First-principles data

* CrB-type ZrSi, +3% biaxial strain in the (010) plane, other dimensions held: HISS lowest optical phonon at the zone centre (negative if imaginary) 140.2 cm⁻¹